Simulation summary

DFT-r2SCAN run on SnTiSe4 [P-42c], at 3 GPa finished: density of states N(E) averaged over approximately E_F ± 0.4 eV = 0.172 states/eV per atom